Simulation summary

| formula | case | functional | remark | isotropic ¹⁴N hfcc [MHz] | ¹⁴N anisotropic hyperfine constant b (A∥ = a + 2b) [MHz] |
|---|---|---|---|---|---|
| aluminum nitride | Be_Al–H_i, charge -1, spin 1/2, about Cs symmetry, nucleus: N with 4 Al at 1.87 to 1.92 Å and 1 H at 2.14 Å, 2.14 Å from the atom with the most spin | r2SCAN on HSE06 geometries | this charge is never the stable one; in a test radical the isotropic part was over 25% off the all-electron value | 12.4 | 3.05 |